[r²SCAN+rVV10] 2×1-reconstructed Si0.5Ge0.5(100) surface, one F per dimer atom, etch step (*Ge)GeF3 + H(g) → *Ge• + GeHF3(g) (H• breaking the last Ge-Ge back bond; once the site has reacted with 2 F2), 1.22 nm² surface cell (remark: this method missed its lab check on barriers; no saddle was found; one random arrangement of the alloy; semilocal DFT tends to lower or remove radicals' barriers): ΔE‡ relative to the initial state = 0.00 eV
[r²SCAN on HSE06 geometries] GaAs (gallium monoarsenide), Ga-on-As antisite neighboring a C-for-As substitution, charge 0, spin 1/2, about Cs symmetry, nucleus: Ga with 3 As at 2.41 to 2.48 Å and 1 Ga at 2.52 Å, 2.52 Å from the atom with the most spin, mean of 2 alike (remark: probably depends on the cell's size): atomic spin population (Voronoi partitioning) = 0.122 electrons
[optB86b-vdW on r²SCAN geometries] hexagonal Re (rhenium) [P63/mmc, no. 194], Cd on a lattice site (remark: not checked against measurements): dissolution energy of Cd, referenced to bulk Cd = 2.02 eV
[r²SCAN on r²SCAN+rVV10 geometries] clean Al(111) surface, adsorbed product of the step Cu(acac)2 → Cu(acac)* + acac*, at a coverage of 0.91/nm² (remark: the product may have lower forms): Φ (with adsorbate) = 2.79 eV
[r²SCAN] additional molybdenum atom in the amorphous Hf2Si2O5N2 matrix, charge state q = 0, lowest-energy site per supercell, averaged over supercells (remark: not checked against measurements; a learned potential made the glass): E_sol (ref. bulk Mo) = 3.09 eV, solution energy with a gas-phase Mo atom as reference = -2.53 eV
[HSE06 ΔSCF on r²SCAN+rVV10 geometries] hydroxylated anatase TiO2(001), with 4.7 terminal OH per nm², C atom (bonded to 3 H and C) of intact adsorbed BuPO3H2, coverage 0.78 per nm² (remark: its lab check passed, but had no case like this; the real surface's full reconstruction is left out): binding energy E_b of the carbon 1s level with respect to the vacuum level of the surface without adsorbates (calibrated to one measured line) = 290.35 eV
[binary-encounter-Bethe (BEB) theory on G0W0 levels//ωB97X-D3(BJ)] gaseous Mo(MeCp)(CO)2, name: dicarbonyl(methylcyclopentadienyl)molybdenum (remark: not checked against measurements): total electron impact ionisation cross-section at 8 eV = 0.399 Å², total electron impact ionisation cross-section at 10 eV = 1.63 Å², total electron impact ionisation cross-section at 12 eV = 3.17 Å², total electron impact ionisation cross-section at 15 eV = 5.79 Å², total electron impact ionisation cross-section at 20 eV = 11.5 Å², total electron impact ionisation cross-section at 30 eV = 19.7 Å²
[GGA-PBEsol] BaTiO3 (perovskite, 8 f.u. cell, 3 Nd in place of Ba, 3 Al in place of Ti), single quasirandom supercell, lattice fixed at its zero-stress parameters, P1 symmetry, a ≤ b ≤ c in pseudocubic notation, single-domain state at 0 K (remark: the same calculation in r2SCAN+rVV10 missed its lab check; a very soft mode makes the permittivity uncertain along one axis; functionals disagree over twofold along one direction; the cell is polar, so this may be a frozen ferroelectric's response): lowest principal static dielectric constant = 61.1, middle eigenvalue of the static dielectric tensor = 111, static dielectric constant ε_s (largest principal component) = 440
[r²SCAN ΔSCF on r²SCAN+rVV10 geometries] clean monoclinic ZrO2(-111) slab, Zn atom (bonded to 3 O of the surface) of the adsorbed product of the step ZnEt* → Zn* + Et* (earlier: ZnEt2 dissociates at its bond to Et), at a coverage of 0.75/nm² (remark: its lab check passed, but had no case like this; its calibration, in a metal, may not carry over; the product may have lower forms; less sure, as electrons probably drifted into a level that the hole pulls down): binding energy E_b of the zinc 2p3/2 level with respect to the vacuum level of the surface without adsorbates (calibrated to one measured line) = 1027.84 eV
[r²SCAN on r²SCAN+rVV10 geometries] α-Al2O3(0001) after hydroxylation, with 5.1 OH/nm² in terminal and 5.1 OH/nm² in bridging positions, surface O atom (bonded to 2 H and Al; donating an H bond to O; 0.3 Å below the adsorbate-free surface's top heavy atom) beside intact adsorbed pyridine, at a coverage of 0.73/nm² (remark: a bond of the surface opens): Bader atomic charge q(O) in the electronic ground state = -1.35 e, Bader charge on O in the core-hole state, including the charge of the hole = -0.99 e
[HISS] an O vacancy in amorphous In-Sn oxide (In:Sn = 5:1), mean over sites (remark: a learned potential made the glass; not checked against measurements): lowest single-hop vacancy migration barrier, charge +2 = 0.76 eV
[r²SCAN-D4//ωB97X-D3(BJ)] gas-phase dissociative ionization e⁻ + SeMe(NiPr2) → SeMe⁺ + NiPr2 + 2 e⁻ (remark: not checked against measurements): 0 K thermochemical threshold energy = 10.54 eV